DFT results

- chlorinated monoclinic HfO2(-111), with 2.3 terminal Cl and 6.9 bridging Cl per nm², bis(ethylbenzene)molybdenum adsorbed, 1.31 nm² cell: transition-state theory on rev-vdW-DF2//r2SCAN+rVV10 (remark: not checked against measurements; an electron probably moves on adsorption; includes the strain of a crowded layer) Arrhenius activation energy of molecular desorption (250 °C) 0.78 eV, log10 of the rate constant of molecular desorption in s⁻¹ (150 °C) 8.7, log10 of the rate constant of molecular desorption in s⁻¹ (250 °C) 10.5, log10 of the rate constant of molecular desorption in s⁻¹ (350 °C) 11.7, log10 of the rate constant of molecular desorption in s⁻¹ (450 °C) 12.6
- bare copper(111), Mo(C6H6)2 adsorbed, 0.88 nm² cell: transition-state theory on rev-vdW-DF2//r2SCAN+rVV10 (remark: this method missed its lab check on desorption; a structure isn't fully relaxed) Arrhenius activation energy of molecular desorption (250 °C) 0.81 eV, log10 of the rate constant of molecular desorption in s⁻¹ (150 °C) 6.3, log10 of the rate constant of molecular desorption in s⁻¹ (250 °C) 8.2, log10 of the rate constant of molecular desorption in s⁻¹ (350 °C) 9.4, log10 of the rate constant of molecular desorption in s⁻¹ (450 °C) 10.3
- Si<sub>0.5</sub>Ge<sub>0.5</sub>(100) with OH on each dimer's Si and H on its Ge, on alternate sides of the row, MoCl5 adsorbed, 1.22 nm² cell: transition-state theory on rev-vdW-DF2//r2SCAN+rVV10 (remark: not checked against measurements; one random arrangement of the alloy) Arrhenius activation energy of molecular desorption (250 °C) 1.36 eV, log10 of the rate constant of molecular desorption in s⁻¹ (150 °C) 1.2, log10 of the rate constant of molecular desorption in s⁻¹ (250 °C) 4.3, log10 of the rate constant of molecular desorption in s⁻¹ (350 °C) 6.4, log10 of the rate constant of molecular desorption in s⁻¹ (450 °C) 7.8
- amorphous SiO2 with 4.1 OH per nm², bis(N,N'-diisopropylacetamidinato)manganese adsorbed, 1.45 nm² cell: transition-state theory on optB88-vdW//r2SCAN+rVV10 (remark: not checked against measurements; one patch of a glass that a learned potential made; the slab has a lower form) Arrhenius activation energy of molecular desorption (250 °C) 2.06 eV, log10 of the rate constant of molecular desorption in s⁻¹ (150 °C) -2.9, log10 of the rate constant of molecular desorption in s⁻¹ (250 °C) 1.8, log10 of the rate constant of molecular desorption in s⁻¹ (350 °C) 4.9, log10 of the rate constant of molecular desorption in s⁻¹ (450 °C) 7.2
- bare ruthenium(0001), bis(ethylcyclopentadienyl)ruthenium adsorbed on a full inhibitor layer of acetone (bound by acetone → C3H5O* + ½ H2; 4.4 per nm²), less one molecule per cell,, 1.57 nm² cell: transition-state theory on r2SCAN+rVV10 (remark: not checked against measurements; with estimated vibrations) Arrhenius activation energy of molecular desorption (250 °C) 0.95 eV, log10 of the prefactor of molecular desorption in s⁻¹ (250 °C) 18.2, log10 of the rate constant of molecular desorption in s⁻¹ (150 °C) 6.9, log10 of the rate constant of molecular desorption in s⁻¹ (250 °C) 9.1, log10 of the rate constant of molecular desorption in s⁻¹ (350 °C) 10.5
- bare iridium(111), tricarbonyl(trimethylenemethane)ruthenium adsorbed on a full inhibitor layer of (dimethylamino)trimethylsilane (bound by SiMe3(NMe2) → SiC5H14N* + ½ H2; 1.9 per nm²), 1.59 nm² cell: transition-state theory on r2SCAN+rVV10 (remark: not checked against measurements; it binds more strongly between the inhibitors; rates may be too high at low temperature; with estimated vibrations) Arrhenius activation energy of molecular desorption (250 °C) 0.57 eV, log10 of the prefactor of molecular desorption in s⁻¹ (250 °C) 17.6, log10 of the rate constant of molecular desorption in s⁻¹ (150 °C) 10.8, log10 of the rate constant of molecular desorption in s⁻¹ (250 °C) 12.1, log10 of the rate constant of molecular desorption in s⁻¹ (350 °C) 12.9
- bare W(110), MoCl5 adsorbed on a full inhibitor layer of aniline (bound by aniline → C6H6N* + ½ H2; 2.7 per nm²), less one molecule per cell,, 1.48 nm² cell: transition-state theory on optB88-vdW//r2SCAN+rVV10 (remark: not checked against measurements; with estimated vibrations) Arrhenius activation energy of molecular desorption (400 °C) 4.48 eV, log10 of the rate constant of molecular desorption in s⁻¹ (250 °C) -24.5, log10 of the rate constant of molecular desorption in s⁻¹ (400 °C) -14.9, log10 of the rate constant of molecular desorption in s⁻¹ (550 °C) -8.8
- bare TiN(100), WOCl4 adsorbed on a full inhibitor layer of aniline (bound by aniline → C6H6N* + ½ H2; 4.5 per nm²), less one molecule per cell,, 1.78 nm² cell: transition-state theory on rev-vdW-DF2//r2SCAN+rVV10 (remark: not checked against measurements; with estimated vibrations) Arrhenius activation energy of molecular desorption (400 °C) 2.95 eV, log10 of the rate constant of molecular desorption in s⁻¹ (250 °C) -9.7, log10 of the rate constant of molecular desorption in s⁻¹ (400 °C) -3.3, log10 of the rate constant of molecular desorption in s⁻¹ (550 °C) 0.7
- bare RuO2(110), tetrakis(dimethylamido)hafnium adsorbed, 1.18 nm² cell: transition-state theory on optB88-vdW//r2SCAN+rVV10 (remark: not checked against measurements; its electronic state is in doubt; r2SCAN+rVV10's magnetism here may be an artefact) Arrhenius activation energy of molecular desorption (250 °C) 4.29 eV, log10 of the rate constant of molecular desorption in s⁻¹ (150 °C) -26.8, log10 of the rate constant of molecular desorption in s⁻¹ (250 °C) -17.1, log10 of the rate constant of molecular desorption in s⁻¹ (350 °C) -10.5, log10 of the rate constant of molecular desorption in s⁻¹ (450 °C) -5.7
- hydroxylated monoclinic ZrO2(-111), with 4.5 bridging OH per nm², carrying the product of Mo(C6H6)2 → Mo(C6H6)* + C6H6, H2 adsorbed, 1.33 nm² cell: transition-state theory on r2SCAN+rVV10 (remark: not checked against measurements; the precursor's own reaction is doubtful) Arrhenius activation energy of molecular desorption (250 °C) 0.02 eV, log10 of the prefactor of molecular desorption in s⁻¹ (250 °C) 13.1, log10 of the rate constant of molecular desorption in s⁻¹ (150 °C) 12.9, log10 of the rate constant of molecular desorption in s⁻¹ (250 °C) 13.0, log10 of the rate constant of molecular desorption in s⁻¹ (350 °C) 13.0, log10 of the rate constant of molecular desorption in s⁻¹ (450 °C) 13.0
- bare rhodium(111), MoO2Cl2 adsorbed on a full inhibitor layer of aniline (bound by aniline → C6H6N* + ½ H2; 3.0 per nm²), 0.99 nm² cell: transition-state theory on r2SCAN+rVV10 (remark: not checked against measurements; r2SCAN+rVV10's magnetism here may be an artefact; with estimated vibrations) Arrhenius activation energy of molecular desorption (400 °C) 0.96 eV, log10 of the prefactor of molecular desorption in s⁻¹ (400 °C) 17.1, log10 of the rate constant of molecular desorption in s⁻¹ (250 °C) 7.7, log10 of the rate constant of molecular desorption in s⁻¹ (400 °C) 9.8, log10 of the rate constant of molecular desorption in s⁻¹ (550 °C) 11.1
- bare Mo(110), MoCl5 adsorbed on a full inhibitor layer of hexanethiol (bound by HexSH → C6H13S* + ½ H2; 5.9 per nm²), 1.54 nm² cell: transition-state theory on rev-vdW-DF2//r2SCAN+rVV10 (remark: not checked against measurements; each molecule is taken to wait as the bound ion; the adsorbed precursor is ionized, so this holds only at about one per cell; with estimated vibrations) Arrhenius activation energy of molecular desorption (400 °C) 1.00 eV, log10 of the rate constant of molecular desorption in s⁻¹ (250 °C) 7.2, log10 of the rate constant of molecular desorption in s⁻¹ (400 °C) 9.4, log10 of the rate constant of molecular desorption in s⁻¹ (550 °C) 10.7
- amorphous Si3N4 with 4.3 F and 4.3 NH per nm², methoxo(methyl)bis(methylcyclopentadienyl)hafnium adsorbed, 1.16 nm² cell: transition-state theory on r2SCAN+rVV10 (remark: not checked against measurements; one patch of a glass that a learned potential made; the slab has a lower form) Arrhenius activation energy of molecular desorption (250 °C) 0.91 eV, log10 of the prefactor of molecular desorption in s⁻¹ (250 °C) 19.0, log10 of the rate constant of molecular desorption in s⁻¹ (150 °C) 8.1, log10 of the rate constant of molecular desorption in s⁻¹ (250 °C) 10.2, log10 of the rate constant of molecular desorption in s⁻¹ (350 °C) 11.6, log10 of the rate constant of molecular desorption in s⁻¹ (450 °C) 12.6
- bare cobalt(0001), bis(ethylcyclopentadienyl)ruthenium adsorbed on a full inhibitor layer of bis(dimethylamino)dimethylsilane (bound by SiMe2(NMe2)2 → SiC6H17N2* + ½ H2; 0.7 per nm²), 1.47 nm² cell: transition-state theory on rev-vdW-DF2//r2SCAN+rVV10 (remark: not checked against measurements; with estimated vibrations) Arrhenius activation energy of molecular desorption (250 °C) 0.79 eV, log10 of the rate constant of molecular desorption in s⁻¹ (150 °C) 8.8, log10 of the rate constant of molecular desorption in s⁻¹ (250 °C) 10.6, log10 of the rate constant of molecular desorption in s⁻¹ (350 °C) 11.8
- amorphous Al<sub>2</sub>O<sub>3</sub> surface with an OH density of 7.2 nm⁻², MoCl5 adsorbed on a full inhibitor layer of pinacolborane (bound by HBpin + H* → BC6H12O2* + H2; 2.7 per nm²), less one molecule per cell,, 1.11 nm² cell: transition-state theory on r2SCAN+rVV10 (remark: not checked against measurements; one patch of a glass that a learned potential made; the slab has a lower form; with estimated vibrations) Arrhenius activation energy of molecular desorption (400 °C) 1.35 eV, log10 of the prefactor of molecular desorption in s⁻¹ (400 °C) 19.0, log10 of the rate constant of molecular desorption in s⁻¹ (250 °C) 6.0, log10 of the rate constant of molecular desorption in s⁻¹ (400 °C) 8.9, log10 of the rate constant of molecular desorption in s⁻¹ (550 °C) 10.8
- hydroxylated hexagonal La<sub>2</sub>O<sub>3</sub>(0001) (10.0 OH/nm²), bis(ethylcyclopentadienyl)ruthenium adsorbed on a full inhibitor layer of aniline (bound by aniline + OH* → C6H6N* + H2O; 3.3 per nm²), 1.20 nm² cell: transition-state theory on HSE06-D3(BJ)//r2SCAN+rVV10 (remark: not checked against measurements; the slab has a lower form; the surface has many forms, and lower ones may exist; with estimated vibrations) Arrhenius activation energy of molecular desorption (250 °C) 0.75 eV, log10 of the rate constant of molecular desorption in s⁻¹ (150 °C) 9.3, log10 of the rate constant of molecular desorption in s⁻¹ (250 °C) 11.0, log10 of the rate constant of molecular desorption in s⁻¹ (350 °C) 12.2
- bare Pt(111), MoCl5 adsorbed on a full inhibitor layer of butanal (bound by butanal → C4H7O* + ½ H2; 5.4 per nm²), 1.67 nm² cell: transition-state theory on r2SCAN+rVV10 (remark: not checked against measurements; the adsorbed precursor is ionized, so this holds only at about one per cell; the reference layer relaxed to a lower form; with estimated vibrations) Arrhenius activation energy of molecular desorption (400 °C) 0.79 eV, log10 of the prefactor of molecular desorption in s⁻¹ (400 °C) 16.8, log10 of the rate constant of molecular desorption in s⁻¹ (250 °C) 9.2, log10 of the rate constant of molecular desorption in s⁻¹ (400 °C) 10.9, log10 of the rate constant of molecular desorption in s⁻¹ (550 °C) 12.0
- amorphous WO3 with 4.1 OH per nm² (a model of tungsten's native oxide), MoO2Cl2 adsorbed on a full inhibitor layer of trimethoxy(propyl)silane (bound by Si(nPr)(OMe)3 + H* → SiC5H13O2* + CH4O; 2.0 per nm²), less one molecule per cell,, 1.46 nm² cell: transition-state theory on rev-vdW-DF2//r2SCAN+rVV10 (remark: not checked against measurements; one patch of a glass that a learned potential made; with estimated vibrations) Arrhenius activation energy of molecular desorption (400 °C) 0.69 eV, log10 of the rate constant of molecular desorption in s⁻¹ (250 °C) 11.2, log10 of the rate constant of molecular desorption in s⁻¹ (400 °C) 12.7
- amorphous TiO<sub>2</sub> surface with an OH density of 4.1 nm⁻², bis(acetylacetonato)dicarbonylruthenium adsorbed, 1.46 nm² cell: transition-state theory on HSE06-D3(BJ)//r2SCAN+rVV10 (remark: not checked against measurements; a lower, reacted state exists; one patch of a glass that a learned potential made) Arrhenius activation energy of molecular desorption (250 °C) 1.35 eV, log10 of the rate constant of molecular desorption in s⁻¹ (150 °C) 4.2, log10 of the rate constant of molecular desorption in s⁻¹ (250 °C) 7.3, log10 of the rate constant of molecular desorption in s⁻¹ (350 °C) 9.4, log10 of the rate constant of molecular desorption in s⁻¹ (450 °C) 10.8
- OH-terminated a-MoO<sub>3</sub> (4.1 OH/nm²) as a model for molybdenum native oxide, tricarbonyl(trimethylenemethane)ruthenium adsorbed on a full inhibitor layer of aniline (bound by aniline + OH* → C6H6N* + H2O; 2.7 per nm²), less one molecule per cell,, 1.46 nm² cell: transition-state theory on HSE06-D3(BJ)//r2SCAN+rVV10 (remark: not checked against measurements; one patch of a glass that a learned potential made; with estimated vibrations) Arrhenius activation energy of molecular desorption (250 °C) 0.98 eV, log10 of the rate constant of molecular desorption in s⁻¹ (150 °C) 5.9, log10 of the rate constant of molecular desorption in s⁻¹ (250 °C) 8.1, log10 of the rate constant of molecular desorption in s⁻¹ (350 °C) 9.6
- bare CoSi2(111), ending in a Si-Co-Si trilayer, aniline adsorbed, 1.10 nm² cell: transition-state theory on r2SCAN+rVV10 (remark: not checked against measurements) Arrhenius activation energy of molecular desorption (250 °C) 1.17 eV, log10 of the prefactor of molecular desorption in s⁻¹ (250 °C) 17.8, log10 of the rate constant of molecular desorption in s⁻¹ (150 °C) 3.9, log10 of the rate constant of molecular desorption in s⁻¹ (250 °C) 6.5, log10 of the rate constant of molecular desorption in s⁻¹ (350 °C) 8.3, log10 of the rate constant of molecular desorption in s⁻¹ (450 °C) 9.6
- amorphous Ta<sub>2</sub>O<sub>5</sub> at an OH density of 4.7 per nm² on which Ru(dmpd)2 has reacted with a surface O-H* to give O-Ru(dmpd)* and Hdmpd, H2 adsorbed, 1.27 nm² cell: transition-state theory on HSE06-D3(BJ)//r2SCAN+rVV10 (remark: not checked against measurements; one patch of a glass that a learned potential made; the precursor's own reaction is doubtful; the reference surface relaxed to a lower form; the slab has a lower form) Arrhenius activation energy of molecular desorption (250 °C) 0.33 eV, log10 of the rate constant of molecular desorption in s⁻¹ (150 °C) 11.7, log10 of the rate constant of molecular desorption in s⁻¹ (250 °C) 12.5, log10 of the rate constant of molecular desorption in s⁻¹ (350 °C) 13.0
- distorted bare cubic TaN(100) surface, (benzene)(1,3-cyclohexadiene)ruthenium adsorbed, 1.54 nm² cell: transition-state theory on rev-vdW-DF2//r2SCAN+rVV10 (remark: not checked against measurements; a structure isn't fully relaxed; crowded by its periodic images; its electronic state is in doubt; the adsorbed molecule has a nearly broken bond; the ideal slab's distortion is peculiar to this cell) Arrhenius activation energy of molecular desorption (250 °C) 2.76 eV, log10 of the rate constant of molecular desorption in s⁻¹ (150 °C) -12.9, log10 of the rate constant of molecular desorption in s⁻¹ (250 °C) -6.5, log10 of the rate constant of molecular desorption in s⁻¹ (350 °C) -2.3, log10 of the rate constant of molecular desorption in s⁻¹ (450 °C) 0.8